r2SCAN+U predicts that Cu2NiO8Ti3 (P4332, #212) has a density of 5.07 g/cm³ and an energy above competing phases of 64 meV/atom.